transition-state theory on rev-vdW-DF2//r²SCAN+rVV10 run on hydroxylated α-cristobalite SiO2(101) (4.9 OH/nm², single silanols), etch step (*NH)SiF(CH3)2 + HF(g) + H2O(g) → *NH2 + H2O(g) + SiF2(CH3)2(g) (HF breaking the last Si-N back bond, with H2O as the proton's relay), cell area 1.63 nm² (remark: r2SCAN+rVV10 missed its lab check on barriers; a higher saddle may lie on the way; the products lie above the transition state) finished: log10 of the rate constant of crossing the barrier in s⁻¹ (from the adsorbed state, 25 °C) = 0.3, log10 of the rate constant of crossing the barrier in s⁻¹ (from the adsorbed state, 250 °C) = 5.4, log10 of the rate constant of crossing the barrier in s⁻¹ (from the adsorbed state, 600 °C) = 8.1
transition-state theory on RPBE//r²SCAN+rVV10 run on β-Si3N4(0001) with surface group densities of 6.0 nm⁻² for NH2 and 6.0 nm⁻² for NH, etch step (*N)2(*NH)Si(OCH3) + HF(g) + H2O(g) → (*N)2SiF(OCH3)···*NH2 + H2O(g) (HF adding across the Si-N back bond (to *NH), with H2O as the proton's relay), cell area 1.50 nm² (remark: r2SCAN+rVV10 missed its lab check on barriers; the products lie above the transition state) finished: log10 of the rate constant of crossing the barrier in s⁻¹ (from the adsorbed state, 25 °C) = -11.6, log10 of the rate constant of crossing the barrier in s⁻¹ (from the adsorbed state, 250 °C) = -1.2, log10 of the rate constant of crossing the barrier in s⁻¹ (from the adsorbed state, 600 °C) = 4.3
transition-state theory on RPBE//r²SCAN+rVV10 run on otherwise H-covered Si(001)-2×1, reaction Ga(CH3)2* + H* → GaCH3* + CH4(g) (elimination from an adsorbed fragment; the group's CH3 leaves with the other site's H, and its Ga atom bonds to that site) at the two atoms of one dimer (Si-Ga(CH3)2 and Si-H), 2.36 nm² cell (remark: not checked against measurements) finished: log10 of the rate constant of crossing the barrier in s⁻¹ (400 °C) = -1.9, log10 of the rate constant of crossing the barrier in s⁻¹ (600 °C) = 1.4, log10 of the rate constant of crossing the barrier in s⁻¹ (800 °C) = 3.5, log10 of the rate constant of crossing the barrier in s⁻¹ (1000 °C) = 5.0
transition-state theory on rev-vdW-DF2//r²SCAN+rVV10 run on otherwise uncovered Si0.5Ge0.5(001)-2×1, commensurate with the silicon lattice at −2.0% strain, reaction Si2H5* → SiH2* + SiH3* (decomposition of an adsorbed fragment; the group's SiH3 moves to a surface Si atom that is two bonds from its site, and its Si atom bonds to a surface Ge atom that is two bonds from its site) at the two atoms of one dimer (Si-Si2H5 and Si-H), 2.36 nm² supercell (remark: r2SCAN+rVV10 missed its lab check on barriers; a lower path may exist; one random arrangement of the alloy; the reference surface isn't in its lowest form) finished: log10 of the rate constant of crossing the barrier in s⁻¹ (from the start of the path, 400 °C) = 0.5, log10 of the rate constant of crossing the barrier in s⁻¹ (from the start of the path, 600 °C) = 3.4, log10 of the rate constant of crossing the barrier in s⁻¹ (from the start of the path, 800 °C) = 5.3, log10 of the rate constant of crossing the barrier in s⁻¹ (from the start of the path, 1000 °C) = 6.6
transition-state theory on r²SCAN+rVV10 run on HfO2 (amorphous, bare surface), reaction HfCl4 → HfCl3* + Cl* (dissociative adsorption), cell area 1.19 nm² (remark: this method missed its lab check on barriers; a higher saddle may lie on the way; a lower path may exist; one patch of a glass that a learned potential made) finished: log10 of the rate constant of crossing the barrier in s⁻¹ (from the adsorbed state, 100 °C) = -3.0, log10 of the rate constant of crossing the barrier in s⁻¹ (from the adsorbed state, 200 °C) = 0.3, log10 of the rate constant of crossing the barrier in s⁻¹ (from the adsorbed state, 300 °C) = 2.4, log10 of the rate constant of crossing the barrier in s⁻¹ (from the adsorbed state, 400 °C) = 3.9